DFT results

Fe$_{2}$Pt$_{3}$PdNi$_{2}$ (space group Pmm2, No. 25), uniaxial [001] strain of -0.8% / EAM (force field) / E(ε) − E(0) 0.152 meV/atom / longitudinal stress in uniaxial tension (+) or compression (−) -0.476 GPa
baddeleyite (zirconium(IV) oxide), +1% biaxial strain parallel to (001) / rigid-ion Morse (force field) / E(ε) − E(0) 3.912 meV/atom / mean biaxial stress (tension positive) 5.296 GPa